Crystal, Case, Theory, Net spin on the atom (in its Voronoi cell) [electrons], Net s spin on the atom (in its PAW sphere) [electrons], Net d spin on the atom (in its PAW sphere) [electrons]
m-HfO2, "Ta_Hf–Si_Hf complex, charge 0, spin 1/2, about C1 symmetry, nucleus: Ta with 7 O at 1.97 to 2.24 Å, part of the defect, 4.0 Å from the atom with the most spin", DFT-HSE06, 0.013, 0.002, 0.014